Computed values

Calculations on triclinic ordered ScSiTe<sub>1.5</sub>S<sub>1.5</sub> in P1, triclinic with r2SCAN+rVV10 yield a theoretical density of 3.93 g/cm^3, an E<sub>hull</sub> (compound itself excluded from the hull) of 81 meV atom⁻¹ and an atomization energy per atom of 4.55 eV per atom.